DFT results

[LDA] RhLi₇ (Fm3̄m): volume = 14.6 Å³/atom
[LDA] GaAlS₂ (I4/mcm): volume = 19.1 Å³/atom
[r2SCAN] MgFePd₆ (I4mm): density of states within about 0.2 eV of the Fermi level = 0.713 states/eV per atom, spin polarisation near the Fermi level = -48.11 %, largest spin moment on one atom = 3.520 μB
[PBEsol] Au2SnBi (P3m1): energy of formation = -0.12 eV/atom
[PBEsol] TiCoNi₂Ge₂ (P4mm) (remark: doubtful: the cell is unstable against strain in DFT): elastic constant C44 = 25.95 GPa, Poisson's ratio (Hill average) = 0.376, longitudinal speed of sound in a polycrystal = 5.306 km/s, transverse speed of sound in a polycrystal = 2.365 km/s, elastic Debye temperature = 338.7 K
[r2SCAN] InGaZnO₄ (R3m), +1.5% (101̄0) biaxial strain (remark: doubtful): hole mass (harmonic mean over directions) = 1.213 m_e
[MS2] RbSrRhF₆ (F4̄3m): computed band gap = 3.12 eV
[WC] MgHgZn₃Te₅ (Imm2): energy of formation = -0.35 eV/atom